Computed values

Q: What does r2SCAN+rVV10 give for a cluster of 6 Pt atoms on Si(111) with each top Si atom bonded to one CH$_3$ (minimum-energy configuration found, non-reacted with the surface) (remark: this method missed its lab check; includes a change of depth between the clusters; a larger cell may hold a lower, longer shape; rests on an intact structure that is metastable against reacting with the surface)?
A: The reaction energy for dissociation into adsorbed fragments of 3 and 3 atoms is 1.50 eV.